r2SCAN+rVV10//rev-vdW-DF2 gives the reaction CCO* → CO* + C* on Ni(111) (remark: the same calculation in rev-vdW-DF2 missed its lab check) an E$_a$ from the adsorbed reactant of 1.04 eV.
RPBE//r2SCAN+rVV10 predicts that the reaction SiH2CH3* → SiH(CH3)* + H* (decomposition of an adsorbed fragment; the group's H moves to a surface Si atom that is bonded to its site, and its Si atom bonds to a surface Si atom that is bonded to its site) at neighbouring atoms of two dimers in one row (Si-SiH2CH3 and Si-H) on Si(001)-(2×1), bare except at the reaction site (2.36 nm² supercell) (remark: not checked against measurements; a bare dimer is flat rather than buckled in some state) has an E$_{rxn}$ of 0.03 eV.
DFT-r2SCAN gives TaNiTe2 [Pmna] (r2SCAN structure, axes c < b < a) (remark: without dispersion, so weakly bound layers or chains may lie too far apart) a ⟨v$_F$⟩ of 3.19 ×10⁵ m/s.
r2SCAN+rVV10 on r2SCAN geometries predicts that one excess Ga atom in methyl-terminated silicate glass (SiCOH) having 2 methyl groups per 3 Si atoms (charge state +1, averaged over cells) (remark: not checked against measurements; the glass is a bond-switching model) has a diffusion barrier for 10 Å of travel starting at the global-minimum site of 0.75 eV.